{"compound": "SrMo2O4(AsO4)2", "space_group": "P2_1/c, monoclinic", "method": "G0W0 with the Bethe-Salpeter equation (from r2SCAN)", "calculated optical gap by G0W0 and the Bethe-Salpeter equation [eV]": 3.30, "energy of the lowest direct exciton by G0W0 and the Bethe-Salpeter equation [eV]": 3.37, "calculated binding energy of the exciton that the optical gap counts [eV]": 1.98}
{"compound": "CsNbSBr4", "space_group": "C2, monoclinic", "method": "G0W0 with the Bethe-Salpeter equation (from r2SCAN)", "remark": "estimated for the indirect exciton, with the direct one at 2.36 eV", "calculated optical gap by G0W0 and the Bethe-Salpeter equation [eV]": 2.29}
{"compound": "scandium molybdenum oxide Sc2MoO6", "space_group": "P4_2/mnm, tetragonal", "method": "G0W0 with the Bethe-Salpeter equation (from r2SCAN)", "calculated optical gap by G0W0 and the Bethe-Salpeter equation [eV]": 2.70, "energy of the lowest direct exciton by G0W0 and the Bethe-Salpeter equation [eV]": 2.70, "calculated binding energy of the exciton that the optical gap counts [eV]": 0.52}
{"compound": "chalcopyrite AgGaTe2", "method": "G0W0 with the Wannier-Mott model (from r2SCAN)", "remark": "with the binding by the Wannier-Mott model", "calculated optical gap by G0W0 and the Bethe-Salpeter equation [eV]": 1.22, "energy of the lowest direct exciton by G0W0 and the Bethe-Salpeter equation [eV]": 1.22, "experiment": "band gap 1.32 eV (chalcopyrite, 300 K)"}
{"compound": "ordered RaZr0.75Ti0.25O3", "space_group": "P4/mmm, tetragonal", "method": "G0W0 with the Bethe-Salpeter equation (from r2SCAN)", "calculated optical gap by G0W0 and the Bethe-Salpeter equation [eV]": 3.08, "calculated binding energy of the exciton that the optical gap counts [eV]": 0.42}
{"compound": "cubic SnO2", "space_group": "Pa-3, cubic", "method": "G0W0 with the Wannier-Mott model (from r2SCAN)", "remark": "estimated for the indirect exciton, with the direct one at 2.92 eV, and with the binding by the Wannier-Mott model", "calculated optical gap by G0W0 and the Bethe-Salpeter equation [eV]": 2.81, "experiment": "SnO2 (rutile, P42/mnm): band gap 3.59 eV"}
{"compound": "ordered Mg0.5Hg0.25Zn0.25S", "space_group": "I-42m, tetragonal", "method": "G0W0 with the Wannier-Mott model (from r2SCAN)", "remark": "with the binding by the Wannier-Mott model", "calculated optical gap by G0W0 and the Bethe-Salpeter equation [eV]": 3.22, "energy of the lowest direct exciton by G0W0 and the Bethe-Salpeter equation [eV]": 3.22}
{"compound": "CdAlSbS", "space_group": "Pmn21", "method": "G0W0 with the Wannier-Mott model (from r2SCAN)", "remark": "with the binding by the Wannier-Mott model", "calculated optical gap by G0W0 and the Bethe-Salpeter equation [eV]": 1.60, "energy of the lowest direct exciton by G0W0 and the Bethe-Salpeter equation [eV]": 1.63}